Simulation summary

Formula, Case, Method, Remark, Result
gaseous GaF3(SMe2), name: (dimethyl sulfide)trifluorogallium, B2GP-PLYP-D3(BJ)//ωB97X-D3(BJ), not checked against measurements, "vertical ionisation energy (VIE) 11.11 eV; ionization energy (adiabatic, cation in loosely held pieces) 9.57 eV; AEA (anion consists of loosely bound fragments) 1.16 eV; VDE of the anionic complex of weakly interacting fragments 4.89 eV"
gaseous Al(NH2)2, name: diamidoaluminium, PBE0-D3(BJ)//ωB97X-D3(BJ), not checked against measurements, vertical ionisation energy (VIE) 7.82 eV; ionization energy (adiabatic) 6.71 eV; vertical electron affinity 0.65 eV; electron affinity (adiabatic) 0.94 eV; negative-ion vertical detachment energy 1.23 eV
gaseous TiMeF, name: fluoro(methyl)titanium, r²SCAN-D4//ωB97X-D3(BJ), not checked against measurements, vertical ionisation energy (VIE) 7.41 eV; ionization energy (adiabatic) 7.21 eV; vertical electron affinity 0.59 eV; electron affinity (adiabatic) 0.62 eV; negative-ion vertical detachment energy 0.65 eV
gaseous ReBr, name: rhenium monobromide, ωB97M-V//ωB97X-D3(BJ), not checked against measurements; a ground state's spin is unsure, vertical ionisation energy (VIE) 7.89 eV; ionization energy (adiabatic) 7.62 eV; vertical electron affinity 2.00 eV; electron affinity (adiabatic) 2.05 eV
gaseous Zn(OH)(acac), name: (acetylacetonato)(hydroxo)zinc, PBE0-D3(BJ)//ωB97X-D3(BJ), not checked against measurements, vertical ionisation energy (VIE) 8.85 eV; ionization energy (adiabatic) 8.53 eV; electron affinity (adiabatic) 0.41 eV; negative-ion vertical detachment energy 0.71 eV
gaseous SiMe3(OMe), name: methoxytrimethylsilane, PBE0-D3(BJ)//ωB97X-D3(BJ), not checked against measurements, vertical ionisation energy (VIE) 9.49 eV; ionization energy (adiabatic) 9.02 eV
gaseous Si(SiH3)Cl, name: chloro(silyl)silicon, PBE0-D3(BJ)//ωB97X-D3(BJ), -, vertical ionisation energy (VIE) 8.45 eV; ionization energy (adiabatic) 8.04 eV
gaseous Y(tBu)Cl2, name: (tert-butyl)dichloroyttrium, ωB97M-V//ωB97X-D3(BJ), not checked against measurements, vertical ionisation energy (VIE) 8.06 eV; ionization energy (adiabatic) 7.28 eV; vertical electron affinity 0.62 eV; electron affinity (adiabatic) 1.01 eV; negative-ion vertical detachment energy 1.16 eV
gaseous YOCl, name: chlorooxoyttrium, ωB97M-V//ωB97X-D3(BJ), not checked against measurements, vertical ionisation energy (VIE) 9.31 eV; ionization energy (adiabatic) 8.80 eV; vertical electron affinity 1.19 eV; electron affinity (adiabatic) 1.28 eV; negative-ion vertical detachment energy 1.34 eV
gaseous GaH2(OiPr), name: dihydrido(isopropoxo)gallium, PBE0-D3(BJ)//ωB97X-D3(BJ), not checked against measurements, vertical ionisation energy (VIE) 9.71 eV; ionization energy (adiabatic) 8.93 eV; electron affinity (adiabatic) 0.32 eV; negative-ion vertical detachment energy 1.16 eV
gaseous InMe2Et, name: ethyldimethylindium, ωB97M-V//ωB97X-D3(BJ), not checked against measurements, vertical ionisation energy (VIE) 8.65 eV; ionization energy (adiabatic) 7.60 eV; electron affinity (adiabatic) 0.24 eV; negative-ion vertical detachment energy 0.99 eV
gaseous TiOF, name: fluorooxotitanium, PBE0-D3(BJ)//ωB97X-D3(BJ), not checked against measurements, vertical ionisation energy (VIE) 8.63 eV; ionization energy (adiabatic) 7.89 eV; vertical electron affinity 1.37 eV